Computed values

glassy HfAl2O5, reaction Hf-O + HF → Hf-F + H-O of one molecule with one Hf-O bond, for one 2.01 Å bond chosen for a low-energy transition state, attacked Hf bonded to 6 O, leaving O bonded to 2 Al and 1 Hf at 107° and 136° to that bond by PBE0-D3(BJ) on r2SCAN+rVV10 geometries (remark: a learned potential made the glass) -> calculated gap of the cell at Γ (before the molecule comes) 6.43 eV
glassy La2Si2O7, reaction La-O + H2O → La-OH + H-O of one molecule with one La-O bond, for one 2.43 Å bond chosen as representative, with 8 O around the La under attack and 1 Si plus 2 La around the leaving O, at 108° and 157° to the bond by PBE0-D3(BJ) on r2SCAN+rVV10 geometries (remark: a learned potential made the glass) -> calculated gap of the cell at Γ (before the molecule comes) 6.59 eV, calculated gap of the cell at Γ (with the molecule beside it, before it reacts) 6.47 eV, calculated gap of the cell at Γ (at the transition state) 6.79 eV, calculated gap of the cell at Γ (in the product) 6.85 eV
glassy Al2SiO5, reaction Si-O + NH3 → Si-NH2 + H-O of one molecule with one Si-O bond, attack at Si with 4 O nearest neighbors, breaking a typical 1.66 Å bond to O, which has 1 Si and 2 Al neighbors and bond angles of 106° and 116° with that bond by PBE0-D3(BJ) on r2SCAN+rVV10 geometries (remark: a learned potential made the glass) -> calculated gap of the cell at Γ (before the molecule comes) 6.51 eV, calculated gap of the cell at Γ (with the molecule beside it, before it reacts) 6.53 eV
glassy MgAl2O4, reaction Al-O + H2O → Al-OH + H-O of one molecule with one Al-O bond, one typical site, d(Al–O) = 1.91 Å, ∠Al–O–X = 91°, 95° and 166° to this bond, attacked Al coordination 6 O, leaving O coordination 3 Al + 1 Mg by r2SCAN+rVV10 (remark: a learned potential made the glass) -> calculated gap of the cell at Γ (before the molecule comes) 4.18 eV, calculated gap of the cell at Γ (with the molecule beside it, before it reacts) 4.25 eV, calculated gap of the cell at Γ (at the transition state) 4.35 eV, calculated gap of the cell at Γ (in the product) 4.26 eV
glassy Hf2Si2O5N2, reaction Hf-N + HF → Hf-F + H-N of one molecule with one Hf-N bond, single typical bond, r = 2 Å, nearest neighbors 5 O + 1 N for the attacked Hf and 2 Si + 1 Hf for the leaving N, θ = 100° and 139° to the bond at that N by PBE0-D3(BJ) on r2SCAN+rVV10 geometries (remark: a learned potential made the glass; the molecule splits at another bond first; the attacked bond doesn't fully break) -> calculated gap of the cell at Γ (in the product) 5.29 eV
amorphous SiCN:H with a hydrogen content of 21 at.% (simulation cell Si46N32C26H28), reaction Si-C + HF → Si-F + H-C of one molecule with one Si-C bond, one representative site: d(Si–C) = 1.88 Å, attacked Si neighbors 4 C, leaving C neighbors 1 H + 3 Si, ∠Si–C–X = 92°, 113°, 137° from this bond by r2SCAN+rVV10 (remark: the glass is a bond-switching model; this glass's gap and easiest reactions may be those of defects) -> calculated gap of the cell at Γ (before the molecule comes) 3.15 eV, calculated gap of the cell at Γ (with the molecule beside it, before it reacts) 3.13 eV, calculated gap of the cell at Γ (in the product) 3.09 eV
hydrogenated amorphous silicon, with 10% H (modelled as H12Si108), reaction Si-Si + HF → Si-F + H-Si of one molecule with one Si-Si bond, at one 2.43 Å bond picked for a low product, with the attacked Si bonded to 4 Si, and the leaving Si to 4 Si at angles of 62°, 91° and 119° to the bond by PBE0-D3(BJ) on r2SCAN+rVV10 geometries (remark: a learned potential made the glass; the highest of 2 saddles) -> calculated gap of the cell at Γ (at the transition state) 2.21 eV
amorphous MgSiO3, reaction Si-O + H2O → Si-OH + H-O of one molecule with one Si-O bond, at one 1.62 Å bond picked as typical, with the attacked Si bonded to 4 O, and the leaving O to 2 Si at an angle of 122° to the bond by PBE0-D3(BJ) on r2SCAN+rVV10 geometries (remark: a learned potential made the glass; the highest of 2 saddles; the attacked bond doesn't fully break) -> calculated gap of the cell at Γ (at the transition state) 6.23 eV
amorphous SiOₓ with x = 1.5 (modelled as Si44O66), reaction Si-O + H2O → Si-OH + H-O of one molecule with one Si-O bond, at one 1.6 Å bond picked as typical, with the attacked Si bonded to 4 O, and the leaving O to 2 Si at an angle of 156° to the bond by PBE0-D3(BJ) on r2SCAN+rVV10 geometries (remark: the glass is a bond-switching model; the attacked bond doesn't fully break; a higher saddle may lie on the way) -> calculated gap of the cell at Γ (at the transition state) 4.46 eV
a-SiC:H with 42 at.% H (modeled as Si40C44H60), reaction Si-Si + HF → Si-F + H-Si of one molecule with one Si-Si bond, Si–Si scission at a site chosen as representative, 2.4 Å bond, target Si bound to 1 H, 1 C and 2 Si, leaving-group Si to 3 C and 1 Si at 89°, 111° and 119° to the cleaved bond by PBE0-D3(BJ) on r2SCAN+rVV10 geometries (remark: the glass is a bond-switching model) -> calculated gap of the cell at Γ (before the molecule comes) 4.57 eV, calculated gap of the cell at Γ (with the molecule beside it, before it reacts) 4.57 eV, calculated gap of the cell at Γ (in the product) 4.58 eV
amorphous SiN:H containing 20 at.% hydrogen (modeled as Si44N62H26), reaction Si-N + HF → Si-F + H-N of one molecule with one Si-N bond, single typical site: bond length 1.76 Å, Si under attack with 4 N neighbors, departing N with 3 Si neighbors and angles to the bond of 120° and 122° by PBE0-D3(BJ) on r2SCAN+rVV10 geometries (remark: the glass is a bond-switching model; the attacked bond doesn't fully break) -> calculated gap of the cell at Γ (in the product) 5.98 eV
methylated silica glass (SiCOH) with equal numbers of methyl groups and Si atoms (simulation cell Si22C22O33H66), reaction Si-CH3 + NH3 → Si-NH2 + CH4 of one molecule with one Si-CH3 bond, one bond selected for low E_TS, r = 1.84 Å, θ(Si–C–X) = 111°/111°/112°, nearest neighbors of attacked Si: 3 O and 1 C, of leaving C: 3 H and 1 Si by PBE0-D3(BJ) on r2SCAN+rVV10 geometries (remark: the glass is a bond-switching model) -> calculated gap of the cell at Γ (before the molecule comes) 7.60 eV, calculated gap of the cell at Γ (with the molecule beside it, before it reacts) 7.06 eV, calculated gap of the cell at Γ (at the transition state) 5.76 eV, calculated gap of the cell at Γ (in the product) 7.03 eV
amorphous SiOCN containing 11 atomic percent hydrogen (modeled as Si40O40N18C10H14), reaction Si-N + HCl → Si-Cl + H-N of one molecule with one Si-N bond, reaction at one 1.75 Å bond selected for a low product state, where the attacked Si has 2 O and 2 N ligands and the departing N binds 3 Si at 125° and 126° to that bond by PBE0-D3(BJ) on r2SCAN+rVV10 geometries (remark: the glass is a bond-switching model; the highest of 2 saddles) -> calculated gap of the cell at Γ (at the transition state) 6.17 eV
glassy Si2N2O, reaction Si-O + HF → Si-F + H-O of one molecule with one Si-O bond, single typical site: bond length 1.61 Å, Si under attack with 3 O and 1 N neighbors, departing O with 2 Si neighbors and a bond angle of 122° by PBE0-D3(BJ) on r2SCAN+rVV10 geometries (remark: a learned potential made the glass; the highest of 2 saddles; the attacked bond doesn't fully break) -> calculated gap of the cell at Γ (at the transition state) 6.01 eV
glassy Zn2SiO4, reaction Si-O + HF → Si-F + H-O of one molecule with one Si-O bond, attack at Si with 4 O nearest neighbors, breaking a typical 1.65 Å bond to O, which has 1 Si and 2 Zn neighbors and bond angles of 117° and 134° with that bond by PBE0-D3(BJ) on r2SCAN+rVV10 geometries (remark: a learned potential made the glass) -> calculated gap of the cell at Γ (before the molecule comes) 4.85 eV, calculated gap of the cell at Γ (with the molecule beside it, before it reacts) 4.88 eV, calculated gap of the cell at Γ (in the product) 4.83 eV
organosilicate glass (SiCOH) with 25% of the bridging O atoms replaced by CH2 (Si32C16O48H32 supercell), reaction Si-O + H2O → Si-OH + H-O of one molecule with one Si-O bond, single typical site: bond length 1.64 Å, Si under attack with 2 O and 2 C neighbors, departing O with 2 Si neighbors and a bond angle of 131° by PBE0-D3(BJ) on r2SCAN+rVV10 geometries (remark: the glass is a bond-switching model; the highest of 2 saddles) -> calculated gap of the cell at Γ (at the transition state) 6.89 eV